PdNi in P-6m2 was studied in PET-OMat-S (machine-learned potential), where its compression modulus equals 179 GPa.